Calculated properties

(10-10) Sr<sub>2</sub>MgS<sub>3</sub> surface in No. 164, slab thickness = 3.5 Å
functional: r2SCAN
surface energy per unit area: 0.99 J m-2

(100) RbKPtTe<sub>2</sub> surface in No. 44, slab thickness = 10.0 Å
functional: vdW-DF2
remark: doubtful: it includes the strain energy of another functional's geometry
surface energy per unit area: 0.65 J m-2